First-principles data

| crystal | space group | method | incompressibility [GPa] |
|---|---|---|---|
| BaInGe2S6 | C2/c | r²SCAN+rVV10 | 48 |
| Ca4LaS5 (calcium lanthanum sulfide) | I4/mmm, No. 139 | r²SCAN | 66 |
| Sr-Ti-Pt-Al compound SrTiPt2Al | I-4m2, No. 119 | r²SCAN | 105 |
| SrAgGa2Ge | Imm2 | r²SCAN | 61 |
| Lu2Mo3O12 (lutetium molybdenum oxide) | Pbcn, No. 60 | r²SCAN | 31 |
| La-Pt-Ga compound LaPtGa2 | Cmcm, No. 63 | r²SCAN | 101 |
| CaIn2As2 (calcium indium arsenide) | P6_3/mmc, No. 194 | r²SCAN+rVV10 | 55 |
| π-ErBO3 | - | r²SCAN | 188 |